Computed values

| crystal | space group | case | functional | remark | result |
|---|---|---|---|---|---|
| orthorhombic Hf0.5Zr0.5O2 capacitor with W(001) electrodes and 6.0 excess oxygen atoms per nm² | - | O atom (bonded to 1 Al at 1.84 Å, 2 Zr at 2.12 to 2.29 Å and 1 W at 2.31 Å; bonded to the added Al; 1.4 Å outside the electrode's outer plane that the polarization points towards) at Al on W's site (0.6 Å outside the electrode's outer plane that the polarization points towards) in a stack | PBEsol ΔSCF on r2SCAN geometries | atoms' shifts narrowly missed their lab check; one small model of the interface; the stack has a lower, rebuilt form; the shift's zero is unsure by a few tenths of an eV | core-level O 1s binding-energy shift (relative to the mean line 3 to 5.5 Å from the metal in the orthorhombic Hf0.5Zr0.5O2 without the defect) -0.04 eV; initial-state part of the O 1s shift (relative to the mean line 3 to 5.5 Å from the metal in the orthorhombic Hf0.5Zr0.5O2 without the defect) 0.33 eV; final-state (screening) part of the O 1s shift (relative to the mean line 3 to 5.5 Å from the metal in the orthorhombic Hf0.5Zr0.5O2 without the defect) -0.37 eV |
| in-plane Cu diffusion at the Ir(111)/TiN(111) coincidence interface (Ti-terminated TiN) | - | 16:13 surface unit cells, twist angle 13.9°, in-plane strain in TiN of 0.8% and 0.8% | DFT (PBEsol) | the same calculation in r2SCAN missed its lab check; an idealized interface; metastable, as the host can rebuild around the defect | energy of the pair of substitutional Cu and a vacancy on Ir sites above the most stable state of Cu there 1.41 eV |
| solid Lu(C9H15O2)3(bipy) (C9H15O2 has SMILES CC(C)C(=O)C=C([O-])C(C)C) | - | molecular crystal, space group P-1, 4 formula units per primitive cell, hypothetical packing copied from the Er analogue | rev-vdW-DF2 | this method missed its lab check on differences between like compounds; this functional's sublimation energies depend on the pseudopotentials | static sublimation energy (no vibrations) 188.4 kJ/mol; sublimation enthalpy at 298 K (estimated as the static energy minus 2RT) 183.5 kJ/mol; energy to separate the crystal into unrelaxed molecules 213.0 kJ/mol; energy change of a free molecule on relaxing from its shape in the crystal -24.5 kJ/mol |
| 4H-SiC | P63mc | Ru_Si, 4H polytype, charge +1, spin 1/2, on the hexagonal site of Si, about C1 symmetry, nucleus: C with 3 Si at 1.90 to 1.91 Å and 1 Ru at 1.95 Å, 1.95 Å from the atom with the most spin, mean of 3 alike | r2SCAN on HSE06 geometries | sensitive to the k-mesh; in a test radical the isotropic part was over 25% off the all-electron value | isotropic ¹³C hyperfine coupling a -5.68 MHz; axial ¹³C hyperfine coupling b (A∥ = a + 2b) 3.99 MHz |
| otherwise H-saturated 2×1 Si0.5Ge0.5(001) surface | - | band of the antisymmetric Ge-H stretch of GeH3 bonded to Si (4 modes per cell) at the reacting site after the step Ge2H6(g) → GeH3* + GeH3* (at the two atoms of one dimer (bare Si and bare Si)), supercell cross-section 2.5 nm² | r2SCAN+rVV10 | the product may have lower forms | harmonic wavenumber (intensity-weighted mean) 2138 cm-1; anharmonic wavenumber (Morse estimate) 2061 cm-1; harmonic wavenumber with D in place of H 1524 cm-1 |
| clean Al(111) surface | - | F atom (bonded to Mo, and to Al of the surface; one of 3 alike) of intact adsorbed MoF6, coverage 0.91 × 10¹⁴ cm⁻² | r2SCAN ΔSCF on r2SCAN+rVV10 geometries | its lab check passed, but had no case like this; at best metastable, as a reacted form is lower | core-level F 1s binding energy (from the Fermi level, calibrated to one measured line) 685.31 eV |
| aqueous oxidation of the Ge-Si bond of Ge(OH)-Si at a corner of a ten-atom cage cut from silicon and capped with H, as on a (111) face, with Si elsewhere (a cluster model of SiGe) by peracetic acid | - | 3 additional explicit water molecules, 1 M etchant, stepwise oxidation | ωB97M-V/SMD//B3LYP-D4 | this method missed its lab check | Gibbs energy of the reactant complex relative to the separated reactants (25 °C) 12.6 kJ/mol; Gibbs energy of the first transition state relative to the separated reactants (Si-O forms, 25 °C) 77.3 kJ/mol; Gibbs energy of the intermediate relative to the separated reactants (with the bond whole, 25 °C) 53.3 kJ/mol; Gibbs energy of the second transition state relative to the separated reactants (Ge-O forms, Ge-Si breaks and O-O breaks, 25 °C) 73.3 kJ/mol; Gibbs energy of the product complex relative to the separated reactants (25 °C) -411.6 kJ/mol |
| a-GaZnO (Ga:Zn = 5:1) | - | O atom (bonded to 2 Ga and 1 Zn; 3.67 Å from the defect) at interstitial H (charge +1; as a hydroxyl; nearest metals Ga at 2.4 Å, Ga at 2.4 Å, Ga at 2.5 Å, Ga at 2.9 Å and Zn at 3.1 Å) | LAK on r2SCAN geometries | such values missed their lab check; a learned potential made the glass | quadrupole coupling C_Q of ¹⁷O 5.84 MHz |
| SiH2Cl2 adsorbed on Ru/Si-terminated CsCl-type RuSi(110) precovered with 2.1 tmm per nm² | - | 0.97 nm² cell, tmm: trimethylenemethane | rev-vdW-DF2 | the surface itself rearranges; the layer rearranges into a higher form than its reference, and a lower one may exist; an adsorbed state may be short-lived; it may split as it lands | net Bader charge on the adsorbate -0.13 e; work function change on adsorption 0.37 eV; highest harmonic wavenumber of the adsorbate 1761 cm-1 |
| subsurface F interstitial in N-terminated ε-TaN(10-11) | - | F coverage of 1.2 atoms/nm², most favorable site 2.15 to 4.3 Å beneath the surface | rev-vdW-DF2 | this method missed its lab check on pure metals | absorption energy (F taken from gaseous HF minus ½ H2, negative if exothermic) 1.45 eV; energy relative to F on the surface 3.86 eV |
| Ir(CH2CHCH2)(CO)3* → Ir(CH2CHCH)(CO)3* + H* on Ir(111) precovered with 7.4 O/nm² | - | cell cross-section 1.61 nm^2 | rev-vdW-DF2 | this method missed its lab check on clean surfaces' barriers; a ligand is bound by another atom than usual; an adsorbed state may be short-lived; the barrier may be far too high, as the path may not begin at the reactant's lowest pose | activation barrier from the adsorbed reactant 1.32 eV |
| bare rutile SnO2(110) | - | ordered monolayer of the thiol C11H25NS (R-SH → RS* + H*, R = 11-aminoundecyl, H* on a surface anion) | BEEF-vdW on rev-vdW-DF2 geometries | not checked against measurements; sensitive to the slab's thickness; a small difference, which magnifies errors | reaction energy per added molecule (on going from 2.33 to 3.11 per nm², negative if favourable) -1.9 eV; reaction energy per added molecule (on going from 3.11 to 4.66 per nm², negative if favourable) -0.5 eV |
| gas-phase proton-transfer reaction RuH3F2 + H2 → RuH4F + HF | - | - | PW6B95-D3(BJ)//ωB97X-D3(BJ) | the same calculation in ωB97M-V missed its lab check on transition metals' reaction enthalpies | reaction enthalpy at 298 K -9.1 kJ/mol |
| pentakis(dimethylamino)tantalum (PDMAT) adsorbed on the bare Pd(111) surface | - | undissociated, 0.95 molecules/nm² | rev-vdW-DF2 | partly dissociated, with a bond stretched by over 18% | shortest bond from adsorbate Ta to surface Pd 2.85 Å |
| amorphous HfO2 surface with F at an areal density of 6.7 atoms/nm² | - | O atom (bonded to H and C, and to Hf of the surface; donating an H bond to F) of intact adsorbed EtOH, coverage 0.84 × 10¹⁴ cm⁻² | HSE06 ΔSCF on r2SCAN+rVV10 geometries | not checked against measurements; one small patch, and a learned potential made the glass; the surface is metastable, as it has a lower form; a bond of the surface opens | core-level O 1s binding-energy shift (relative to O bonded to H and C in gaseous EtOH) 0.51 eV |
| bare Au(111) surface | - | ordered monolayer of the phosphonic acid C6H6F9O3P (R-PO(OH)2 → RPO3H* + ½ H2, R = 1H,1H,2H,2H-perfluorohexyl), 2.29 × 10¹⁴ molecules/cm², 1 per cell | r2SCAN+rVV10 on rev-vdW-DF2 geometries | not checked against measurements; without the herringbone reconstruction | reaction energy per molecule (from the uncoated surface and the gas, negative if favourable) -1.05 eV; work function of the uncoated surface 5.29 eV |